MACE-MPA-0 (machine-learned potential) predicts that Sr2K2NiO2S2 [I4/mmm] (on the lattice of Sr2K2NiO2Se2) (remark: without LO-TO splitting) has a maximum zone-center phonon frequency (no LO-TO splitting) of 360 cm⁻¹.

DFT-HSE06 gives Cs3SbTe3 [R3m] (remark: doubtful) a harmonic average of the effective mass of holes over crystal directions of 1.156 m0.

r2SCAN+D3(BJ) predicts that TiSnS2Te2 [P3m1] has a D_calc of 5.223 g cm⁻³, an average distance from each atom to its closest neighbor of 2.625 angstrom, a cell parameter a of 3.737 angstrom, a lattice parameter c of 12.78 angstrom and a mean distance between the titanium site and the 3 closest atoms of 2.429 angstrom.

DFT-PBEsol gives Ni2Al3 [P63/mmc] a volume of 14.5 Å3/atom.

DFT (LDA) predicts that TaSi [Pnma] has a volume of 14.8 Å3/atom.

DFT-r2SCAN predicts that SrYAgSeTe2 [Cmcm] has an electron band mass of 0.54 m0.

PET-OMat-S (machine-learned potential) predicts that CaMg2Ag3 [P4/mmm] has a B_0 of 51 GPa.

Stillinger-Weber (force field) gives CdHg5S2Se4 [P1] (-1% biaxial strain in the (001) plane) an E_strain of 1.569 meV atom⁻¹ and an average in-plane stress (tensile positive) of -0.936 GPa.

r2SCAN+rVV10 gives CdSbP [P3m1] a single-crystal elastic constant C33 of 93.54 GPa, a single-crystal elastic constant C44 of 32.81 GPa, a Poisson's ratio from the Hill-averaged bulk and shear moduli of 0.298, a longitudinal sound velocity v_l (polycrystalline) of 3.898 km/s, a transverse wave speed c_T in a polycrystalline solid of 2.091 km/s and a θ_D^el of 245.0 K.

DFT-PBEsol predicts that Cd2Zn2SeTe3 [R3m] has a B_0 of 46 GPa.

DFT-PBEsol predicts that Nb3Mo3N4 [P4mm] has a cell parameter a of 3.024 angstrom, a lattice parameter c of 12.47 angstrom, a D_calc of 9.064 g cm⁻³ and an average distance from each atom to its closest neighbor of 2.148 angstrom.

TASK predicts that Be2SbN3 [Cmc21] has a computed E_g^dir of 2.745 eV.

PET-OMat-S+D3(BJ) (machine-learned potential) gives copper(III) fluoride [C2/m] (-2.4% biaxial strain in the (001) plane) a wavenumber of the lowest-lying optical phonon at the Brillouin zone centre (negative if imaginary) of 153.1 cm⁻¹.

DFT-HSE06 gives Rb2NbMnF6 [Fm-3m] a highest spin magnetic moment among all atomic sites of 4.454 μ_B.

DFT-HSE06 predicts that Mg5CdS3Se3 [Pmm2] has a formation enthalpy of -1.33 eV/atom.

SOGGA gives CdMgZn3S2Te3 [Cm] a formation enthalpy of -0.59 eV/atom.

GAM predicts that YCu4Ag [F-43m] (remark: without LO-TO splitting) has a maximum zone-center phonon frequency (no LO-TO splitting) of 267 cm⁻¹.

DFT (LDA) predicts that HfTa2V3C6 [P4/mmm] (remark: doubtful: it includes the strain energy of another functional's geometry) has a formation enthalpy of -0.54 eV/atom.

r2SCAN+D3(BJ) predicts that VNIBr3 [P-1] (on the lattice of VNICl3) (remark: without LO-TO splitting) has a maximum zone-center phonon frequency (no LO-TO splitting) of 1063 cm⁻¹.

DFT-PBEsol predicts that VNbMoP3 [R3] (-1.6% biaxial strain in the (0001) plane) has a volume of 14.0 Å3/atom.

DFT-r2SCAN gives TiZr2 [P6/mmm] a D_calc of 6.137 g cm⁻³, an average distance from each atom to its closest neighbor of 2.885 angstrom, a cell parameter a of 4.884 angstrom, a lattice parameter c of 3.016 angstrom and a mean distance between the titanium site and the 14 closest atoms of 3.172 angstrom.

DFT-PBEsol gives BeCd3SeTe3 [Pmm2] a B_0 of 48 GPa.

LDA+SOC predicts that TaNb3 [P4/nmm] has a computed energy band gap of 0.00 eV.

B3PW91 predicts that aluminum monoxycarbide [R-3m] (at 3 GPa) has a computed E_g^dir of 2.250 eV.